Crystal & System & Theory & Remark & Barrier height ΔE‡ referenced to the adsorbed reactant state [eV] & E_TS relative to the separated reactants [eV] & Activation barrier for the reverse reaction, starting from the adsorbed products [eV] & Overall energy barrier including desorption (largest rise from any state to a subsequent one) [eV] \\
\hline
(101) face of α-cristobalite (SiO₂) bearing 4.9 single silanols (≡Si–OH) per square nanometre & reaction O-WF3(OH)2* + H2O → O-WF2(OH)3* + HF (co-reactant's ligand exchange; following O-H* + WF6 → O-WF5* + HF and then O-WF5* + H2O → O-WF4(OH)* + HF and then O-WF4(OH)* + H2O → O-WF3(OH)2* + HF; the grafted W is bonded to one O of the surface), cell area 1.63 nm² & HSE06-D3(BJ)//r2SCAN+rVV10 with a ωB97M-V cluster correction & r2SCAN+rVV10 missed its lab check on barriers; a higher saddle may lie on the way & 1.20 & 0.38 & 0.48 & 1.22 \\